CsZnAs<sub>3</sub>O<sub>6</sub> (R3, #146) by mBJ (remark: doubtful) => hole effective mass (harmonic mean over directions) 1.432 m_e
Cs3TlF4 (R3m) by EV93 => hole effective mass (harmonic mean over directions) 1.318 m_e
Na<sub>2</sub>PtC<sub>6</sub>N<sub>6</sub> (P-31m, #162), (0001)-plane biaxial strain: +1% by SCAN (remark: doubtful) => hole effective mass (harmonic mean over directions) 3.883 m_e
YGe3O6H3 (R3m), on the lattice of ScGe3O6H3 by mBJ => hole effective mass (harmonic mean over directions) 3.539 m_e
Pb<sub>2</sub>Bi<sub>2</sub>S<sub>3</sub>Po<sub>2</sub> (P-3m1, #164) by rVV10 (remark: doubtful: the gap is so narrow that the bands may be inverted) => hole effective mass (harmonic mean over directions) 0.105 m_e
ordered MgS<sub>0.125</sub>Se<sub>0.875</sub> (P3m1, #156), -4.5% equibiaxial strain in (0001), other strain components zero by SCAN+rVV10 => hole effective mass (harmonic mean over directions) 0.774 m_e
Ca<sub>2</sub>BiNbO<sub>6</sub> (C2/m, #12), ε = -3% along [010], all other strain components zero by GLLB-SC => hole effective mass (harmonic mean over directions) 0.607 m_e
α-cristobalite-like CO2 (P41212) by DFT (PBEsol) => hole effective mass (harmonic mean over directions) 1.403 m_e
wolframite indium niobate, (001)-plane biaxial strain: +2% by DFT (r2SCAN) => hole effective mass (harmonic mean over directions) 2.018 m_e, energy relative to the unstrained structure 7.874 meV atom⁻¹, average in-plane normal stress (+ tensile, − compressive) 5.327 GPa
Cd2MgSe2Te (P3m1) by WC => hole effective mass (harmonic mean over directions) 0.278 m_e
NaCu<sub>2</sub>VS<sub>4</sub> (P-42m, #111), uniaxial [110] strain of +2.4% by DFT (LDA) (remark: doubtful) => hole effective mass (harmonic mean over directions) 0.802 m_e
C5H10N10O2 (P-1), at 2 GPa by DFT (LDA) (remark: doubtful) => hole effective mass (harmonic mean over directions) 6.377 m_e
C<sub>2</sub>H<sub>9</sub>N<sub>11</sub>O<sub>8</sub> (C2/c, #15) by DFT (LDA) => hole effective mass (harmonic mean over directions) 5.625 m_e
ZrTi<sub>2</sub>Pt<sub>3</sub>Si<sub>3</sub> (P3m1, #156), +2% equibiaxial strain in (0001), other strain components zero by DFT (PBEsol) => hole effective mass (harmonic mean over directions) 0.653 m_e, energy relative to the unstrained structure 16.40 meV atom⁻¹, average in-plane normal stress (+ tensile, − compressive) 7.417 GPa
Sr<sub>2</sub>Ba<sub>2</sub>Mg<sub>2</sub>P<sub>2</sub>BiSb (Cm, #8) by DFT (r2SCAN) => hole effective mass (harmonic mean over directions) 0.383 m_e
Pb<sub>3</sub>SnMgTe<sub>5</sub> (R3m, #160), uniaxial [11-20] strain of -2% by DFT (LDA) => hole effective mass (harmonic mean over directions) 0.134 m_e
H<sub>4</sub>MnO<sub>2</sub>Cl<sub>2</sub> (C2/m, #12), uniaxial [001] strain of -3% by DFT (PBEsol) (remark: not the ground state) => hole effective mass (harmonic mean over directions) 1.805 m_e, largest on-site spin moment 4.450 Bohr magnetons, energy relative to the unstrained structure 1.446 meV atom⁻¹, uniaxial stress (+ tensile, − compressive) -1.044 GPa
C<sub>10</sub>H<sub>6</sub>Tl<sub>2</sub>F<sub>4</sub>N<sub>4</sub> (C2/m, #12) by DFT (LDA) (remark: doubtful) => hole effective mass (harmonic mean over directions) 2.433 m_e
MgCdC<sub>2</sub>N<sub>4</sub> (R-3m, #166), at the lattice parameters of MgZnC<sub>2</sub>N<sub>4</sub> by mBEEF => hole effective mass (harmonic mean over directions) 1.099 m_e
MgZn<sub>3</sub>SeTe<sub>3</sub> (Amm2, #38) by DFT (r2SCAN) => hole effective mass (harmonic mean over directions) 0.300 m_e
ZnSnO3 (P4/mbm) by DFT (r2SCAN) => hole effective mass (harmonic mean over directions) 1.574 m_e, 50th-percentile optical transition energy 7.640 eV
CF<sub>2</sub>OS (P2<sub>1</sub>/c, #14), -2.25% equibiaxial strain in (010), other strain components zero by rVV10 (remark: doubtful) => hole effective mass (harmonic mean over directions) 2.821 m_e
alpha′-gallium sesquisulfide (Cc, #9), sheared by +3.38% between the [001] and [010] axes by DFT (r2SCAN) (remark: doubtful) => hole effective mass (harmonic mean over directions) 0.878 m_e
AgMn<sub>2</sub>SbTe<sub>4</sub> (I-42m, #121) by DFT (r2SCAN) (remark: not the ground state) => hole effective mass (harmonic mean over directions) 0.793 m_e, C11 46.71 GPa, C12 34.74 GPa, C13 34.84 GPa, C33 45.53 GPa, C44 -6.79 GPa
Hf3Si2GeN8 (Cm), at 10 GPa by SCAN+rVV10 (remark: doubtful) => hole effective mass (harmonic mean over directions) 0.740 m_e
GaAl<sub>4</sub>As<sub>4</sub>Sb (Imm2, #44), (001)-plane biaxial strain: -1.5% by DFT (r2SCAN) (remark: doubtful) => hole effective mass (harmonic mean over directions) 0.252 m_e
PtHgF6 (R-3) by DFT (PBEsol) (remark: doubtful) => hole effective mass (harmonic mean over directions) 3.086 m_e
InScZnO<sub>4</sub> (R3m, #160), (0001)-plane biaxial strain: +1% by revTPSS => hole effective mass (harmonic mean over directions) 2.296 m_e
Mg<sub>2</sub>ScSbO<sub>6</sub> (R3, #146) by hybrid DFT (HSE06) (remark: doubtful) => hole effective mass (harmonic mean over directions) 2.111 m_e
C<sub>20</sub>H<sub>17</sub>ClN<sub>2</sub>O<sub>4</sub> (P1, #1) by SCAN (remark: doubtful) => hole effective mass (harmonic mean over directions) 7.259 m_e
tetradymite-type Bi<sub>2</sub>Se<sub>2</sub>Te, +4.5% equibiaxial strain in (11-20), other strain components zero by r2SCAN+D3(BJ) => hole effective mass (harmonic mean over directions) 0.524 m_e, energy relative to the unstrained structure 23.42 meV atom⁻¹, average in-plane normal stress (+ tensile, − compressive) 2.313 GPa
Ge<sub>2</sub>Bi<sub>2</sub>S<sub>2</sub>Te<sub>3</sub> (R3m, #160) by DFT (LDA) => hole effective mass (harmonic mean over directions) 0.421 m_e